O_i in a-In-Ga-Zn-O (In:Ga:Zn = 2:1:2), at a site where it rests at charge 0 as a peroxide ion, with O bonded to Ga at 1.88 Å, Zn at 2.01 Å, and O bonded to In at 2.12 Å, Zn at 2.16 Å, In at 2.50 Å; DD-PBE0 (remark: a learned potential made the glass; not checked against measurements, and a related check on crystals missed; a single hole may be bound too weakly; one site in one model); (0/−) thermodynamic transition level below the conduction band edge 0.75 eV; (−/2−) thermodynamic transition level below the conduction band edge 1.60 eV; (0/−) thermodynamic transition level above the valence band edge 2.48 eV; (−/2−) thermodynamic transition level above the valence band edge 1.64 eV
an isolated pair of neutral B and S atoms, lowest electronic state found, relative to the separate atoms; scalar-relativistic MP2 (remark: not checked against measurements); V(r = 0.07 Å) 10364.0 eV; V(r = 0.1 Å) 6154.5 eV; V(r = 0.125 Å) 4331.2 eV; V(r = 0.15 Å) 3209.5 eV; V(r = 0.2 Å) 1958.6 eV; V(r = 0.25 Å) 1292.6 eV
gaseous LaF2, name: lanthanum difluoride; binary-encounter-Bethe (BEB) theory on Hartree-Fock orbitals with an ωB97M-V threshold (remark: not checked against measurements; Hartree-Fock's electronic state may differ from DFT's); maximum of the total ionization cross section σ_ion(E) for electron collisions 7.23 Å²; electron energy at the ionization cross section maximum 78 eV
the reaction Si(CH3)2(CHCH2)* → Si(CH3)2* + CH2CH* on Al-terminated θ-CuAl2(001); harmonic transition-state theory on rev-vdW-DF2 (remark: this method missed its lab check on barriers); base-10 logarithm of the forward reaction rate constant in s⁻¹ at 200 °C 5.0; base-10 logarithm of the forward reaction rate constant in s⁻¹ at 300 °C 6.5; base-10 logarithm of the forward reaction rate constant in s⁻¹ at 400 °C 7.5; log10 of the site-normalized backward rate constant in s⁻¹ at unit coverages, 300 °C 3.5
the 180° domain wall on (10-10) in wurtzite Al0.667Mg0.222Ta0.111N, the zigzag inversion boundary IDB*, one random arrangement of 216 sites; PBEsol on r²SCAN+rVV10 geometries (remark: not checked against measurements; the walls aren't all flat); DW energy 195 mJ/m²; average activation energy per unit wall area for moving a flat domain wall by one step 289 mJ/m²
gas-phase dissociative ionization e⁻ + SnH3(tBu) → SnH2(tBu)⁺ + H + 2 e⁻; PBE0-D3(BJ)//ωB97X-D3(BJ) (remark: not checked against measurements); thermochemical threshold E_th(0 K) 9.90 eV
amorphous phase of In-Ga-Zn-O with 2:1:1 cation stoichiometry, O atom (bonded to 3 In and 1 Zn; 2.81 Å from the defect) at interstitial H (charge +1; as a hydroxyl; nearest metals Zn at 2.5 Å, In at 2.7 Å, In at 2.8 Å, In at 3.2 Å and In at 3.2 Å); LAK on r²SCAN geometries (remark: such values missed their lab check; a learned potential made the glass); ¹⁷O quadrupole coupling C_Q (eQV_zz/h) -3.89 MHz
gas-phase reaction CH2C(OH)CHCO → CH2C(CH)OH + CO; a collision-limit estimate on r²SCAN-D4//PBE0-D3(BJ) with Lindemann falloff (remark: not checked against measurements; a species has a lower, rearranged form; the products need a change of spin); decadic logarithm of the maximum rate coefficient in s⁻¹ at 300 °C in 100 Pa of N2 -8.2
GaN(0001) with 0.75 ML OH + 0.25 ML H2O on the surface Ga atoms, reaction SiMe3(NMe2) → SiC5H15N(H)* (in which the surface's O-H bond parts, with what it took from the surface in brackets; SiMe3(NMe2) = (dimethylamino)trimethylsilane), cell footprint 1.05 nm², gas pressure set to 10 Pa; transition-state theory on optB88-vdW//r²SCAN+rVV10 (remark: r2SCAN+rVV10 missed its lab check on sticking probabilities; no saddle was found; the polar slab has an unscreened field; the product can fall back, so it assumes a further step that takes 1 s; the slab has a lower form); log10(r_net / s⁻¹) per site at 150 °C, competing reactions neglected -4.0; log10(r_net / s⁻¹) per site at 250 °C, competing reactions neglected -6.0; log10(r_net / s⁻¹) per site at 350 °C, competing reactions neglected -7.3; log10(r_net / s⁻¹) per site at 450 °C, competing reactions neglected -8.3
gas-phase reaction La(NEtMe)3 → LaH(NEtMe)2 + MeN=CHMe; CCSD(T)//PBE0-D3(BJ) (remark: not checked against measurements); reaction enthalpy at 298 K 172.3 kJ mol⁻¹
clean W(110) surface, MoCl5 adsorbed on a full inhibitor layer of iodoethane (bound by EtI → C2H4* + I* + ½ H2; 2.7 per nm²), 1.48 nm² of surface per supercell; transition-state theory on optB88-vdW//r²SCAN+rVV10 (remark: not checked against measurements; it binds more strongly between the inhibitors; the adsorbed precursor is ionized, so this holds only at about one per cell; with estimated vibrations); E_a(molecular desorption, 400 °C) in the Arrhenius rate law 1.43 eV; log10 of the first-order rate constant for molecular desorption in s⁻¹ at 250 °C 3.0; log10 of the first-order rate constant for molecular desorption in s⁻¹ at 400 °C 6.1; log10 of the first-order rate constant for molecular desorption in s⁻¹ at 550 °C 8.1
CH3NC(CH3)(O)NCH3 adsorbed on Cu(111); rev-vdW-DF2; q_Bader(ads) -1.15 e; work function shift on adsorption at 1 adsorbate per 0.9 nm² -0.76 eV; highest unscaled harmonic adsorbate frequency ω_max 3043 1/cm
gaseous Sc(OMe)3, name: trimethoxoscandium; r²SCAN-D4//ωB97X-D3(BJ) (remark: not checked against measurements); first vertical ionization energy 8.42 eV; adiabatic ionization potential 8.53 eV; electron affinity E(optimized neutral) − E(optimized anion) 0.39 eV; VDE (anion) 0.54 eV
the gas-phase dissociative electron attachment e⁻ + CF3SH → CF3S + H⁻, parent molecule: trifluoromethanethiol; ωB97M-V//ωB97X-D3(BJ) (remark: not checked against measurements); thermochemical threshold E_th(0 K) 3.10 eV
amorphous SiO2 with 4.1×10¹⁴ OH/cm², bis(ethylcyclopentadienyl)ruthenium adsorbed on a full inhibitor layer of bis(dimethylamino)dimethylsilane (bound by SiMe2(NMe2)2 + H* → SiC4H12N* + C2H7N; 2.1 per nm²), less one molecule per cell,, 1.45 nm² of surface per supercell; transition-state theory on rev-vdW-DF2//r²SCAN+rVV10 (remark: not checked against measurements; one patch of a glass that a learned potential made; the reference layer relaxed to a lower form; the slab has a lower form; with estimated vibrations); E_a(molecular desorption, 250 °C) in the Arrhenius rate law 0.76 eV; log10 of the first-order rate constant for molecular desorption in s⁻¹ at 150 °C 9.2; log10 of the first-order rate constant for molecular desorption in s⁻¹ at 250 °C 10.9; log10 of the first-order rate constant for molecular desorption in s⁻¹ at 350 °C 12.1
Br in place of one Si atom 0.6 Å below the Co/Si-terminated CoSi(100) surface, Br relaxes off the site; BEEF-vdW on rescaled rev-vdW-DF2 geometries (remark: the same calculation in rev-vdW-DF2 missed its lab check on pure metals); energy of the impurity at this site relative to the same kind of site 4.4 Å deep (negative means more stable here) -4.48 eV
beta-gallium oxide, (Si_Ga + N_O) complex, most favourable atomic arrangement for each defect charge; hybrid DFT (HSE06) (remark: the pair may not be bound; its two charges lie on unlike sites or axes; not checked against measurements); (+/0) thermodynamic transition level above the valence band edge 1.92 eV; dε(+1/0)/dP, referenced to the VBM -4 meV/GPa; shift per unit pressure of the (+1/0) trap depth measured from the conduction band edge, E_C − E_T 50 meV/GPa
amorphous indium-gallium oxide (1:1 In:Ga), O atom (neighbours Ga at 1.88 Å (which has 5 O), In at 2.15 Å (5 O), In at 2.16 Å (5 O), In at 2.33 Å (7 O)), melt-quench model no. 1, without defects, 1 eV smearing, energy calibration from the experimental ZnO peak position; LAK with a full core hole on r²SCAN geometries (remark: not checked against measurements; a learned potential made the glass); O K-edge absorption cross section at the 1st of 3 peaks 1.07 Mb; O K-edge XANES peak height (absolute cross section, 2nd of 3 peaks) 0.75 Mb; photoabsorption cross-section σ at the 3rd of 3 O K-edge peaks 0.56 Mb
solid Ru(C9H12)(C10H8) (C9H12 has SMILES C1=CC2CC=CC(C1)C2, C10H8 has SMILES c1ccc2ccccc2c1), molecular crystal, space group P-1, 2 formula units per primitive cell; rev-vdW-DF2 (remark: this method missed its lab check on differences between like compounds; probably too high, as the crystal has no thermal expansion or disorder); sublimation entropy ΔS_sub at 298 K and 1 bar 216 J/(mol K)
Si dangling bond (backed by three O) with added H near the interface of SiO2 on Si(110), 4.3 Å into the a-SiO2 from interface 2; hybrid DFT (HSE06) (remark: one site in one model; a lower structure may be missing; this method missed its lab check); binding energy (positive if bound) relative to interstitial H 5.2 Å into the amorphous SiO2 (Fermi level at the VBM of Si) 1.88 eV; binding energy (positive if bound) relative to interstitial H 5.2 Å into the amorphous SiO2 (Fermi level at mid-gap of Si) 3.01 eV; binding energy (positive if bound) relative to interstitial H 5.2 Å into the amorphous SiO2 (Fermi level at the CBM of Si) 3.85 eV
wurtzite zinc oxide in No. 186, (H_i + V_O) complex, charge +1, atom: Zn with 3 O at 1.91 Å, 2.3 Å from the defect; PBEsol ΔSCF on r²SCAN geometries (remark: such values missed their lab check, which had only other elements; the H fills the vacancy); Zn 2p core-level shift relative to the perfect crystal 1.09 eV
aqueous C6H18O3Si3 (SMILES C[Si]1(C)O[Si](C)(C)[O:2][Si:1](C)(C)O1, between its mapped atoms), before any attack; B3LYP-D4/C-PCM; Si–O_LG distance (LG: leaving group) 1.658 angstrom
N3≡Ga• dangling bond near the Si3N4/GaN polar-face interfaces, 0.6 Å into the GaN from interface 1, the Ga face, (0001), of GaN against Si3N4, total charge 0, reaction: among the atoms of Ga-H + HF, a step that breaks Ga-H, Ga-F, Si-F and N-H and forms Ga-F and H-H; r²SCAN+rVV10 (remark: one path at one site in one model; not checked against measurements); energy of the initial state with respect to a lone neutral passivated site and a free HF molecule -1.00 eV; product-state energy referenced to the isolated neutral passivated defect and gaseous HF -0.54 eV; E(separated products) − E(separated reactants) -1.17 eV
orthorhombic La2Te5 in No. 63, structure optimized with r2SCAN, axes chosen so that b > c > a; DFT (r2SCAN) (remark: without dispersion, so weakly bound layers or chains may lie too far apart); Sharvin conductance per unit area through the (001) plane 0.415 ×10¹⁵ S/m²; Sharvin conductance per unit area through the (100) plane 0.414 ×10¹⁵ S/m²; Sharvin conductance per unit area through the (010) plane 0.00291 ×10¹⁵ S/m²; Sharvin conductance per unit area through the (110) plane 0.412 ×10¹⁵ S/m²; Sharvin conductance per unit area through the (101) plane 0.343 ×10¹⁵ S/m²; Sharvin conductance per unit area through the (011) plane 0.413 ×10¹⁵ S/m²